HISS run on ordered Hf0.5Zr0.5O2 (Pc, No. 7), Ta_Hf–H_i, net spin moment: 0 μB for charge 0, 1 μB for charge -1, metastable defect configuration for charge -1 (remark: from an extrapolated curve; such barriers missed their lab check, and real ones can be far lower) finished: electron capture barrier Eb (classical, CCD, initial charge state q = 0) = 0.01 eV
DD-r²SCAN run on alpha-Al2O3 (R-3c), interstitial Fe, net spin 2 μB at charge +4 and 1 μB at charge +3 (remark: an unsure charge correction; such barriers missed their lab check, and real ones can be far lower) finished: classical hole trapping barrier from configuration-coordinate potential energy curves, defect charge +3 before capture = 0.00 eV, nonradiative hole capture barrier in the Marcus approximation, charge state +3 before capture = 0.00 eV